According to r2SCAN+U, Mg2Ni3O8 in C2/m has a frequency of the strongest IR mode of 590 1/cm, an integrated intensity of the strongest infrared absorption band of 1405 km/mol, a combined IR intensity of all vibrational modes of 7074 km/mol and a highest polar longitudinal optical phonon frequency of 727 1/cm.